Crystal & System & Functional & Remark & ²⁹Si Fermi contact term [MHz] & Axial component b of the ²⁹Si hyperfine tensor (A∥ = a + 2b) [MHz] \\
\hline
4H-SiC & interstitial Ru, 4H polytype, charge -1, spin 1/2, about C1 symmetry, nucleus: Si with 4 C at 1.76 to 1.90 Å, 3.81 Å from the atom with the most spin & DD-PBE0 on HSE06 geometries & the isotropic part lacks core polarization & -32.7 & -2.04 \\